amorphous indium gallium zinc oxide with an atomic ratio of In:Ga:Zn = 2:1:3, Zn atom (bonded to 4 O; to 5 O without the defect; 2.43 Å from the defect) at interstitial H (charge -1; as a hydroxyl; nearest metals Zn at 2.4 Å, Zn at 2.5 Å, Ga at 2.5 Å, In at 2.8 Å and Ga at 3.0 Å) / DFT-r2SCAN (remark: such values missed their lab check; a learned potential made the glass; metals trap two of the electrons, and in HSE06 such forms are almost never as stable as charge +1; includes a lasting rearrangement of the glass) / quadrupole coupling C_Q of ⁶⁷Zn -13.7 MHz / field-gradient asymmetry η 0.36
amorphous In-Ga-Zn oxide (In:Ga:Zn = 3:1:1), Zn atom (bonded to 4 O at 1.89 to 2.09 Å), defect-free, quenched sample 7 / DFT-r2SCAN (remark: such values missed their lab check; a learned potential made the glass) / quadrupole coupling C_Q of ⁶⁷Zn 26.6 MHz / field-gradient asymmetry η 0.83
In-Zn-O in the amorphous phase (In:Zn at. ratio 1:3), Zn atom (bonded to 4 O at 1.91 to 2.06 Å), defect-free, quenched sample 5 / HSE06 on r2SCAN geometries (remark: such values missed their lab check; a learned potential made the glass) / quadrupole coupling C_Q of ⁶⁷Zn 29.5 MHz
Ga-Zn-O in the amorphous phase (Ga:Zn at. ratio 1:1), Zn atom (bonded to 4 O at 1.95 to 2.03 Å), defect-free, quenched sample 4 / HSE06 on r2SCAN geometries (remark: such values missed their lab check; a learned potential made the glass) / quadrupole coupling C_Q of ⁶⁷Zn 12.7 MHz